Calculated properties

Calculations on interfacial Ag in a coherent heterostructure of Cu(111) and two h-BN layers (one solute atom per 0.66 nm², matched at 1:1 surface cells, rotated by 0°, BN strained by 0.7% and 0.7%) with r²SCAN+rVV10 (remark: not checked against measurements; an idealized interface, with no sites tried inside the BN) yield a fracture-surface segregation energy of a solute in Cu, from a bulk substitutional site to the Cu fracture surface, negative if bound of -0.58 eV.
Calculations on the electron-induced ion-pair dissociation of gaseous AsH(SiH<sub>3</sub>) into SiH<sub>3</sub>⁺ and AsH⁻ with CCSD(T)//ωB97X-D3(BJ) (remark: not checked against measurements) yield a thermodynamic threshold energy at 0 K of 9.58 eV.
With RPBE + harmonic transition-state theory on rescaled rev-vdW-DF2 geometries and vibrations, we obtain for C diffusion into the W(110) surface (1.8 C atoms/nm², from its most stable site on the surface to that up to 2.15 Å deep) a log₁₀ k (T = 200 °C, k in s⁻¹) of -11.5, a log₁₀ k (T = 300 °C, k in s⁻¹) of -7.3 and a log₁₀ k (T = 400 °C, k in s⁻¹) of -4.3.
Calculations on tricarbonyl(trimethylenemethane)ruthenium adsorbed on a full inhibitor layer of trimethoxy(phenyl)silane (bound by SiPh(OMe)3 + H* → SiC8H11O2* + CH4O; 2.1 per nm²) on amorphous SiO2 with 4.1 OH per nm² (1.45 nm² cell) with HSE06-D3(BJ)//r²SCAN+rVV10 (remark: not checked against measurements; one patch of a glass that a learned potential made; the slab has a lower form) yield an adsorption energy of the intact molecule, negative when bound of -0.69 eV.
Calculations on the B-doped (10-11)[1-210] symmetric tilt grain boundary in hcp Ru (interstitial, 1.52 solute atoms per nm²) with r²SCAN + Landauer transport (remark: this method missed its lab check on pure metals' clean boundaries; may not be converged) yield a Δγ<sub>GB</sub> (specific resistance change from the clean GB) of 0.103 fΩ m², a RA of 0.387 fΩ m², a ⟨R⟩, average electron reflection probability of 38.6 % and an area-normalized Landauer conductance of 0.9969 ×10¹⁵ S/m².
Calculations on Sb on Te's site at the intrinsic stacking fault on (111) in CdTe [F-43m] (charge -1) with PBEsol on r²SCAN geometries (remark: not checked against measurements) yield a dopant segregation energy at the site closest to the fault plane, taken from the side of the polar fault with the lower dopant energy, negative values meaning segregation is favored of 0.023 eV and a minimum segregation energy over sites near the planar fault, for the side of the polar fault on which the defect has the lower energy, negative if bound to the fault of 0.006 eV.
With PBEsol on r²SCAN+rVV10 geometries, we obtain for a free-standing (111) film of 5 cation layers cut from monoclinic (P21/c) HfO2 (with 1 HF taken up on each face per 49 Å² cell) (remark: not checked against measurements; sensitive to the arrangement of H) an abs. face-to-face vacuum-level offset of 0.00 eV.
Calculations on hydrogen interstitial (H_i) in a-In-Ga-Zn-O with In:Ga:Zn = 1:3:6 (154-atom sample no. 5) with r²SCAN + transition-state theory (remark: a learned potential made the glass; the activation energy is too high, to judge by measurements) yield a diffusion activation energy of the defect (charge state +1, 100–400 °C) of 1.05 eV and a lg(D<sub>0</sub> / cm² s⁻¹), charge state +1, Arrhenius fit over 100–400 °C of -2.3.
Calculations on fluorine interstitial (F_i) in a-In-Ga-Zn-O with In:Ga:Zn = 3:2:1 (at a site where it rests at charge -1 as a fluoride ion, with F bonded to In at 2.14 Å, In at 2.26 Å, Ga at 2.31 Å, Fermi level at the conduction band minimum, against ½F2) with r²SCAN (remark: a learned potential made the glass; not checked against measurements; one site in one model) yield an E<sub>f</sub> (q = -1) of -2.60 eV.
Calculations on the gas-phase dissociation ZnMe(OCH2CF3) → ZnMe + OCH2CF3 with ωB97M-V//ωB97X-D3(BJ) (remark: not checked against measurements) yield a 0 K bond dissociation energy of 3.99 eV.
With HSE06 on r²SCAN geometries, we obtain for an O atom (bonded to 3 In at 2.13 to 2.18 Å) in amorphous oxide with a metal composition of In:Ga:Zn = 3:1:2 (defect-free, quenched sample 2) (remark: such values missed their lab check; a learned potential made the glass) a ¹⁷O quadrupolar coupling constant C_Q of 6.32 MHz.
Calculations on Se-doped GaN (P63mc, 2.78% of N sites substituted, 1.2×10²¹ cm⁻³) (periodic array of neutral dopants, at the undoped r2SCAN lattice, no spin-orbit coupling) with r²SCAN (remark: the same calculation in HSE06 missed its lab check) yield an absorption-edge blueshift of the pristine host in the rigid-band approximation (RBA) at equivalent electron doping of 1.526 eV, an electron effective mass from the plasma frequency (undoped host, rigid bands, same n) of 0.463 m_0 and an unscreened plasma energy of the undoped host in the rigid-band approximation at the same electron concentration of 1.91 eV.
With transition-state theory on HSE06-D3(BJ)//r²SCAN+rVV10, we obtain for dimethylbis(methylcyclopentadienyl)hafnium adsorbed on AlN(0001) with a mixed 3:1 NH<sub>2</sub>:NH<sub>3</sub> termination, one group on every top Al atom (1.00 nm² cell, gas at 10 Pa) (remark: not checked against measurements; the polar slab has an unscreened field) a log10 θ<sub>eq</sub> of the intact molecule at 250 °C, neglecting reactions of -6.6.
Calculations on Si at the coincidence interface of Rh(111) with Si-terminated 3C-SiC(111) (one solute atom per 0.75 nm², matched at 4:3 surface cells, rotated by 30°, SiC strained by 0.7% and 0.7%) with PBEsol (remark: not checked against measurements; an idealized interface, with no sites tried inside the SiC) yield an impurity segregation energy from substitutional solution in bulk rhodium, energetically most favourable site (negative if bound) of 0.03 eV.
With r²SCAN, we obtain for an isolated 0.71 nm thick (110) slab of aluminium [Fm-3m, cubic] (5 atomic layers) (remark: this method missed its lab check on elements' work functions) a WF of 3.99 eV.
Calculations on WAl12 [Im-3] (r2SCAN structure) with r²SCAN yield an average carrier speed at the Fermi level of 6.26 ×10⁵ m/s.
With transition-state theory on rev-vdW-DF2//r²SCAN+rVV10, we obtain for the reaction O-H* + Hf(NMe2)4 → O-Hf(NMe2)3* + HNMe2 (Hf(NMe2)4 = tetrakis(dimethylamido)hafnium) at a full inhibitor layer of (dimethylamino)trimethylsilane (bound by SiMe3(NMe2) + H* → SiC3H9* + C2H7N; 2.7 per nm²) on amorphous MoO<sub>3</sub> with an OH density of 4.1 nm⁻², as a model of native Mo oxide (1.46 nm² cell, gas at 10 Pa) (remark: not checked against measurements; a surface atom is drawn up, over an unknown barrier; may be too low, as electrons probably enter the slab's coarsely sampled conduction band; one patch of a glass that a learned potential made; with estimated vibrations) an E<sub>A</sub> (Arrhenius) for volatile product desorption at 250 °C of 0.62 eV and a common logarithm of k<sub>des</sub> in s⁻¹ for the volatile product at 250 °C of 12.8.
Calculations on vacancy-compensated Al-doped HfO<sub>2</sub> (monoclinic, P21/c) with 12.5% Al on cation sites and 3.12% vacancies on O sites (clamped to the polar phase's (111) plane at 0% biaxial strain, in its own lowest orientation, one quasi-random Hf28Al4O62 cell) with r²SCAN+rVV10 yield an Al effective coordination number of 4.9, a mean interatomic distance from Al to its bonded neighbors of 1.871 angstrom, a Hf effective coordination number of 6.1, a mean interatomic distance from Hf to its bonded neighbors of 2.107 angstrom, an O effective coordination number of 3.0 and a mean interatomic distance from O to its bonded neighbors of 2.071 angstrom.
With rev-vdW-DF2//r²SCAN+rVV10, we obtain for the etch step (*Si)3Si• + FNO(g) → (*Si)3SiF + NO(g) (the dangling bond taking F from FNO) on F-terminated Si(111) with one F per top-layer Si atom (1.15 nm² cell) (remark: r2SCAN+rVV10 missed its lab check on barriers; no saddle was found; semilocal DFT tends to lower or remove radicals' barriers) an effective activation energy E<sub>a</sub>,eff (largest uphill climb from any state to a later one, desorption included) of 0.15 eV.
Calculations on the aqueous cleavage of the Si-Ge bond of Si(OSiH3)(GeH3)2-GeH3 (a cluster model of SiGe under its native oxide) by HF (3 further explicit waters, etchant at 1 mol/L, associative path) with ωB97M-V/C-PCM//B3LYP-D4 (remark: this method missed its lab check; the change with temperature is unreliable; ωB97M-V's barriers for Ge and SiGe are far above those from measured etch rates) yield a log10 of the Eyring rate constant per bond (s⁻¹) at 80 °C and 1 M etchant of -2.2.
Calculations on the aqueous cleavage of the Si-Si bond of SiH(NH2)2-SiH3 (a cluster model of silicon-rich nitride) by OH⁻ (3 further explicit waters, etchant at 1 mol/L, associative path) with ωB97M-V/C-PCM//B3LYP-D4 (remark: this method missed its lab check) yield an effective activation Gibbs energy at 25 °C (maximum rise above the lowest preceding minimum, reactants included) of 44.0 kJ mol⁻¹ and a log10 of the Eyring rate constant per bond (s⁻¹) at 25 °C and 1 M etchant of 5.1.
With PBEsol, we obtain for wurtzite GaN with Be on 2.08% of the cation sites and O on 2.08% of the anion sites (stress-free, one quasi-random Ga47BeN47O cell) (remark: the same calculation in r2SCAN+rVV10 missed its lab check) an ε<sub>∞</sub>,⊥ of 5.79 and a high-frequency dielectric constant parallel to the c axis of 5.96.
With HISS, we obtain for interstitial O in non-crystalline InGaZnO<sub>4</sub> (at a site where it rests at charge 0 as a peroxide ion, with O bonded to Ga at 2.00 Å, Zn at 2.28 Å, and O bonded to Ga at 1.93 Å, Zn at 2.14 Å, In at 2.43 Å, Fermi level at the conduction band minimum, against ½O2) (remark: a learned potential made the glass; not checked against measurements, and a related check on crystals missed; one site in one model; includes a lasting rearrangement of the glass) an E<sub>f</sub> (q = -2) of -1.77 eV.
Calculations on the gas-phase reaction HfCl3(NEtMe) → HfCl2(NEtMe) + Cl with CCSD(T)//PBE0-D3(BJ) (remark: not checked against measurements) yield a BDE_298 of 511.8 kJ mol⁻¹.
With r²SCAN, we obtain for wurtzite AlN with Zr on 6.25% of the cation sites and compensating vacancies on 2.08% of the cation sites (stress-free, one quasi-random Al44Zr3N48 cell) (remark: the same calculation in r2SCAN+rVV10 missed its lab check) an ε<sub>∞</sub>,⊥ of 4.43 and a high-frequency dielectric constant parallel to the c axis of 4.65.
With r²SCAN + Boltzmann transport, we obtain for YNi<sub>4</sub>B [P6/mmm, hexagonal] (remark: this method missed its lab check) a phonon-limited electrical resistivity along a at 673 K of 70.4 micro-ohm cm, a c-axis phonon-limited resistivity at 673 K of 24.8 micro-ohm cm and a direction-averaged phonon-limited resistivity at 673 K of 43.7 micro-ohm cm.
With r²SCAN+rVV10, we obtain for t-Hf<sub>0.5</sub>Zr<sub>0.5</sub>O<sub>2</sub>:Gd (P42/nmc) with 12.5% Gd on the cation sublattice and 3.12% charge-compensating V_O on the O sublattice (clamped to the polar phase's (001) plane at 0% biaxial strain, in its own lowest orientation, one quasi-random Hf14Zr14Gd4O62 cell) (remark: the tetragonal cell is distorted, and is tetragonal only on average) a crystal volume per cation-sublattice site of 34.19 Å3 and a σ<sub>in</sub>-plane, mean (+ tensile, − compressive) of 2.4 GPa.
With r²SCAN-D4//ωB97X-D3(BJ), we obtain for gaseous TaH2F3 (name: trifluorodihydridotantalum) (remark: not checked against measurements) an ionization energy without geometry relaxation of 11.55 eV, an adiabatic ionisation potential (AIP) for forming the rearranged cation of 8.94 eV, an electron affinity (vertical) of 0.54 eV, an adiabatic electron affinity (EA_a) of 1.21 eV and a vertical detachment energy (VDE) of the anion of 2.25 eV.
Calculations on the added Co atom (originally bonded to 3 Co) carrying 2 Cl and 1 CO on adatom-bearing Co(0001) (1.31 nm² cell) with r²SCAN+rVV10 (remark: a state may be metastable) yield a QTAIM charge of the Co atom of 0.58 e, a total ligand charge by Bader partitioning of -1.82 e, an outward movement of the Co atom of 0.08 angstrom, a shortest bond distance from the Co atom to the surface of 2.25 angstrom and a number of bonds still linking the Co atom to the surface of 4.
With r²SCAN with HSE06 band edges, we obtain for a fluorine substitutional on germanium (FGe) in zinc-blende GeSi (in the growth that favours it most, with chemical potentials relative to the elements of -4.24 eV for F and 0 eV for Ge) (remark: not checked against measurements) a formation energy at the VBM for charge state +1 of 3.83 eV, a formation energy at the VBM for charge state 0 of 4.01 eV, a formation energy at the VBM for charge state -1 of 4.60 eV, a formation energy at the VBM for charge state -2 of 5.74 eV, a formation energy at the VBM for charge state -3 of 7.20 eV and a defect formation enthalpy with the Fermi energy at midgap of 4.01 eV.
With r²SCAN+rVV10//rev-vdW-DF2, we obtain for the reaction CH3CH2CH3* → CH3CH2CH2* + H* on Sc/Si-terminated ScSi(010) (axes c < a < b) (remark: the same calculation in rev-vdW-DF2 missed its lab check; the program warned about an electronic state) an activation energy from the adsorbed reactant of 1.27 eV and a transition-state level on the energy profile, with the gas-phase reactant as zero of 0.70 eV.
With r²SCAN+rVV10, we obtain for tetrakis(dimethylamido)hafnium adsorbed on a full inhibitor layer of methanesulfonic acid (bound by MeSO3H + NH2* → CH3SO3* + NH3; 3.4 per nm²), less one molecule per cell, on amorphous Si<sub>3</sub>N<sub>4</sub> surface with 4.3 NH<sub>2</sub> nm⁻² and 4.3 NH nm⁻² (1.16 nm² cell) (remark: not checked against measurements; one patch of a glass that a learned potential made; the slab has a lower form) an adsorption energy of the intact molecule, negative when bound of -1.01 eV.